1. alpha-PbO2-type GeO$_2$: PBEsol formation energy -1.6 eV/atom; vs observed: GeO2 (phase not stated): formation enthalpy = -580 kJ/mol (298 K)
2. Co2PtAl (Pmmm), -0.8% biaxial strain in the (100) plane: EAM (force field) energy relative to the unstrained cell 1.250 meV/atom, mean in-plane stress, positive in tension -1.915 GPa